DFT results

crystal	symmetry	case	theory	computed smallest valence-to-conduction band gap at the same k-point [eV]
ordered BeSiP1.5Sb0.5	C2	-	DFT (PBEsol)	0.696
B6Sb5P	P31m	+4.5% [11-20]/[0001] shear strain	hybrid DFT (HSE06)	1.606